Simulation summary

1. ZrCoGe (P4/nmm): r2SCAN meta-GGA distance between the nearest cobalt and germanium atoms 2.43 Å, distance between the nearest zirconium and cobalt atoms 2.74 Å